r2SCAN+rVV10 gives a single Mo adatom on Co(0001) with 0.25 ML Ag substituted into the top layer (remark: not checked against measurements; functionals disagree on its spin; the added element's arrangement is assumed) an adatom–surface atom exchange barrier, E_ex of 1.135 eV.
r2SCAN+rVV10 predicts that AsH₃ adsorbed at a hydroxylated β-Ga₂O₃(010) surface with 5.8 singly coordinated and 5.8 bridging OH per nm² (associative (non-dissociative) adsorption at 0.73 nm⁻²) has a surface preparation energy (distortion to the adsorption geometry) of 0.06 eV, a molecular deformation energy on adsorption of 0.01 eV, an interaction energy of adsorbate and substrate frozen in their adsorbed geometries of -0.49 eV, a non-local van der Waals contribution to the adsorption energy of -0.21 eV, a change in vibrational zero-point energy (ZPE) due to adsorption of 0.05 eV and a highest harmonic ν̃ of the adsorbate of 2234 cm-1.
harmonic transition-state theory on RPBE//rev-vdW-DF2 gives *Hf(NH)Br₂ + *H → *Hf(NH)Br + *HBr on the mixed Hf/N-terminated HfN(100) surface (remark: freeing the products takes more than this barrier; the path's real top is probably higher; only an estimate, as no saddle converged; a reactant or product has no intact minimum) a log₁₀(k_1/s⁻¹), forward step, per site with θ = 1 for each adsorbed reactant, T = 200 °C of -15.1, a log₁₀(k_1/s⁻¹), forward step, per site with θ = 1 for each adsorbed reactant, T = 300 °C of -10.0 and a log₁₀(k_1/s⁻¹), forward step, per site with θ = 1 for each adsorbed reactant, T = 400 °C of -6.4.
harmonic transition-state theory on optB88-vdW//rev-vdW-DF2 predicts that SiHCl₃* → SiHCl₂* + Cl* on the Si-terminated NiSi₂(111) surface with 1.7 PF₃/nm² preadsorbed (surface cell area 1.15 nm²) (remark: the same calculation in rev-vdW-DF2 missed its lab check on clean surfaces' barriers; DFT didn't follow the whole path) has a log10 of the forward rate constant in s⁻¹ at 200 °C of 7.6, a log10 of the forward rate constant in s⁻¹ at 300 °C of 8.4, a log10 of the forward rate constant in s⁻¹ at 400 °C of 9.0 and a log10 of the reactive uptake coefficient at 300 °C, excluding site blocking by the layer of -2.7.
DD-PBE0 on HSE06 geometries gives the La(Zr)–Al(Hf) complex in HfZrO₄ (HZO) (space group Pc, no. 7) (polar o-phase, (001) planes stacked Hf/Zr/Hf/Zr, q = -1, spin state S = 1/2, local symmetry ~C1) (remark: this charge is never the stable one) a sum of Al atomic spin populations of -0.01 electrons, a sum of Hf atomic spin populations of 0.00 electrons, a sum of La atomic spin populations of 0.01 electrons, a sum of O atomic spin populations of 1.02 electrons and a sum of Zr atomic spin populations of -0.02 electrons.
LAK ΔSCF on r2SCAN geometries predicts that an O atom (neighbours Ga at 1.81 Å (which has 4 O), In at 2.19 Å (5 O), In at 2.37 Å (7 O); 2.48 Å from the defect) at an O vacancy holding two H (charge 0; as two H on metals; the missing O was bonded to 2 In and 2 Ga; nearest metals Ga at 1.8 Å, In at 2.3 Å, Ga at 2.5 Å, In at 2.6 Å and Ga at 3.5 Å) in amorphous In-Ga oxide (In:Ga = 3:1) (remark: not checked against measurements; a learned potential made the glass) has an O 1s core-level shift (CLS) from the mean O binding energy in the pristine film of -0.55 eV.
HSE06 gives the V(N)–Mg(B) complex in h-boron nitride (at the measured lattice, charge -1, spin 1/2, about Cs symmetry, nucleus: Mg with 3 N at 1.91 to 2.34 Å, part of the defect, 2.36 Å from the atom with the most spin) (remark: the isotropic part lacks core polarization) a ²⁵Mg Fermi contact term a_iso of -30.0 MHz and a b(²⁵Mg) = (A∥ − a)/2 of -1.73 MHz.
HSE06 on r2SCAN geometries gives a Ga atom (bonded to 4 O; 3.00 Å from the defect) at interstitial H (charge -1; as a hydroxyl; nearest metals Ga at 2.4 Å, Zn at 2.4 Å, In at 2.7 Å, Ga at 3.0 Å and Ga at 3.0 Å) in In-Ga-Zn oxide (amorphous, 1:3:2 metal atomic ratio) (remark: such values missed their lab check; a learned potential made the glass; metals trap two of the electrons, and in HSE06 such forms are almost never as stable as charge +1) a NQCC C_Q for Ga-71 of -17.9 MHz.
r2SCAN predicts that an O atom (bonded to 1 In and 3 Ga at 1.98 to 2.28 Å) in amorphous In-Ga-O with In:Ga = 1:5 (undefected host, quenched structure no. 7) (remark: such values missed their lab check; a learned potential made the glass) has a C_Q(¹⁷O) of -2.40 MHz and an EFG tensor asymmetry of 0.37.
PBE0-D3(BJ)/SMD//B3LYP-D4 predicts that the aqueous reaction Ti(OH)₃-OSi(OH)₃ + HCl (Ti–O cleavage, Ti silicate cluster model) (explicit solvation by 3 extra waters, 1 molar etchant in preassociated form, bond from metal to entering group formed first) (remark: this method missed its lab check; includes the metal's uptake of water; the metal may hold too few waters; forms with a further bridge, which can be much lower, were left out) has a ΔG of the reactant complex vs. separated reactants (25 °C) of -23.9 kJ/mol, a relative free energy of the second transition structure (H transfer) at 25 °C, with the sum of the isolated reactants set to zero of 14.1 kJ/mol, a Gibbs free energy of the second intermediate (bond intact, new non-water ligand on the metal) relative to the separated reactants at 25 °C of 8.6 kJ/mol and a Gibbs free energy of the product complex relative to the separated reactants at 25 °C of 3.2 kJ/mol.
PBEsol gives Hf₀.₅Zr₀.₅O₂ in the antipolar Pbca structure, dual-substituted on the cation sublattice with 6.25% Mg and 12.5% Nb (no applied stress, one SQS realization with cell contents Hf₁₃Zr₁₃Nb₄Mg₂O₆₄) (remark: not checked against measurements) a calculated E_gap (counting any defect levels) of 2.76 eV.
r2SCAN with half a core hole predicts that an O atom (neighbours Ga at 1.88 Å (which has 5 O), In at 2.11 Å (6 O), In at 2.14 Å (6 O), In at 2.43 Å (6 O)) in amorphous In-Ga-O with In:Ga = 1:2 (quenched structure 4, no defects, broadening of 1 eV, energy axis shifted so the ZnO peak matches experiment) (remark: not checked against measurements; a learned potential made the glass) has an oxygen K-edge photoabsorption cross section at peak 1 of 4 of 1.12 Mb, a σ_peak (O K-edge, 2nd of 4 peaks) of 1.06 Mb, an O K-edge NEXAFS cross section at the 3rd of 4 maxima of 0.86 Mb and an absolute height of the 4th of 4 oxygen K-edge XAS peaks of 0.60 Mb.
binary-encounter-Bethe (BEB) theory on G0W0 levels//ωB97X-D3(BJ) predicts that gaseous SnMe(OH)2 (name: dihydroxo(methyl)tin) (remark: not checked against measurements) has an electron-impact TICS at 10 eV of 0.165 Å², an electron-impact TICS at 12 eV of 0.515 Å², an electron-impact TICS at 15 eV of 1.73 Å², an electron-impact TICS at 20 eV of 4.26 Å², an electron-impact TICS at 30 eV of 7.75 Å² and an electron-impact TICS at 50 eV of 10.7 Å².
r2SCAN+rVV10 on r2SCAN geometries predicts that an additional cobalt atom in the amorphous Zr₂Al₂O₇ matrix (in the 0 charge state, mean over the most stable site of each cell) (remark: not checked against measurements; a learned potential made the glass; charge or spin leaves the guest in some cells) has a solution energy referenced to bulk Co of 2.31 eV and an incorporation energy relative to an isolated Co atom of -2.58 eV.
HSE06 on r2SCAN geometries predicts that a Zn atom (bonded to 4 O; to 5 O without the defect; 3.51 Å from the defect) at an O vacancy (charge +2; the missing O was bonded to 2 Ga and 1 Zn; nearest metals Zn at 2.0 Å, Ga at 2.4 Å, Ga at 3.0 Å, Zn at 3.5 Å and In at 3.6 Å) in In-Ga-Zn oxide (amorphous, 1:4:1 metal atomic ratio) (remark: such values missed their lab check; a learned potential made the glass) has an electric quadrupole interaction constant C_Q(⁶⁷Zn) of 32.9 MHz.
RPBE predicts that Ca at a Σ3(110) twist GB in bcc Mo (A = 0.84 nm² per solute) (remark: only its sign in r2SCAN was checked against measurements) has a ΔW_sep per solute atom (Rice-Wang), solute at the most stable site of either fracture surface, negative for embrittlement of -3.64 eV.